| crystal | symmetry | system | method | remark | result |
|---|---|---|---|---|---|
| transition state of the gas-phase protolysis Pt(MeCp)(CH3)3 + CH3CH2OH → Pt(CH3CH2O)(CH3)3 + MeCpH | - | singlet path; MeCpH: 1-methylcyclopentadiene | ωB97X-D3(BJ) | - | imag. freq. (abs. value) 579 cm⁻¹; net charge of the first reactant fragment from Hirshfeld population analysis 0.18 e |
| adsorbate-free Au(111) surface | - | ordered monolayer of the phosphonic acid C11H25O3P (R-PO(OH)2 → RPO3H* + ½ H2, R = undecyl), 3.43 molecules per nm², 1 per cell | r2SCAN+rVV10 on rev-vdW-DF2 geometries | this kind of calculation missed its lab check; such changes were mostly too negative; without the herringbone reconstruction | overlayer-induced change in work function ΔW -0.62 eV |
| surface-hydroxylated anatase TiO$_{2}$(001) (4.7 OH_t/nm²) | - | C atom (bonded to H and 2 C; one of 3 alike) of intact adsorbed pyridine, coverage 0.78 per nm² | r2SCAN ΔSCF on r2SCAN+rVV10 geometries | the real surface's full reconstruction is left out | binding energy E$_{b}$ of the carbon 1s level with respect to the vacuum level of the surface without adsorbates (calibrated to one measured line) 290.65 eV |
| TaC (tantalum carbide) | Fm$\bar{3}$m, cubic | cadmium diffusion by exchange with a vacancy, on Ta's site, paired with a vacancy of Ta | optB86b-vdW on r2SCAN geometries | the same calculation in r2SCAN missed its lab check; an upper bound | activation energy for diffusion with a frozen-in vacancy concentration 5.26 eV |
| amorphous In-Ga-Zn-O (In:Ga:Zn = 1:3:6) | - | Zn atom (bonded to 4 O; 2.55 Å from the defect) at interstitial H (charge +1; as a hydroxyl; nearest metals Ga at 2.5 Å, Zn at 2.6 Å, In at 3.0 Å, Zn at 3.0 Å and Zn at 3.1 Å) | LAK on r2SCAN geometries | such values missed their lab check; a learned potential made the glass; the sign means little, as η is near 1 | C_Q(⁶⁷Zn) -19.4 MHz |
| Al$_{2}$O$_{3}$/GaN(0001) stack | - | Ga atom (bonded to 2 O at 1.90 to 2.04 Å and 2 N at 1.92 to 1.93 Å; bonded to the added O; 0.8 Å into the GaN from the interface at the Ga face (0001) of GaN) at an N vacancy with added O (charge +1; 1.5 Å into the GaN from the interface at the Ga face (0001) of GaN) in a stack | r2SCAN ΔSCF on HSE06 geometries | atoms' shifts narrowly missed their lab check; one small model of the interface; the glass has partly ordered | Ga 2p core-level shift relative to the mean binding energy inside defect-free GaN 1.32 eV |
| rhombohedral AlLaO$_{3}$ | R$\bar{3}$c, rhombohedral | vanadium-on-aluminum substitution, net spin 0 μB at charge +2 and 1 μB at charge +1 | HSE06 | - | E(2+/+) - E$_{VBM}$ 1.58 eV; E$_{CBM}$ - E(2+/+) 3.88 eV |
| Ru | Fm$\bar{3}$m, cubic | in compression along [111], other stresses relaxed | r²SCAN | - | ε$_{trans}$ (⊥ load, ⊥ [1$\bar{1}$0]) at ε$_{axial}$ = −0.8% 0.2 %; ε$_{trans}$ (⊥ load, ⊥ [1$\bar{1}$0]) at ε$_{axial}$ = −2% 0.4 %; ε$_{trans}$ (⊥ load, ⊥ [1$\bar{1}$0]) at ε$_{axial}$ = −4% 0.9 % |